Calculated properties

Task: estimate the DFT-PBEsol result for a substitutional S impurity at the N site (next to 3 Cr and 3 W) in W₂MoCrN₄ in P3̄m1, No. 164 (1 out of 16) (remark: doubtful).
Answer: cell parameter a 2.848 angstrom, lattice constant c 11.13 angstrom, ⟨d_NN⟩ (dopant site, 6-fold coordination) 2.270 angstrom and volume change per atom 2.694 %

Q: What does DFT-PBEsol give for a substitutional Zn impurity at the Co site in HfCo₂ in Fd3̄m, No. 227 (1 out of 16)?
A: The cell parameter a is 6.791 angstrom, the ⟨d_NN⟩ (dopant site, 6-fold coordination) is 2.425 angstrom and the volume change per atom is 1.505 %.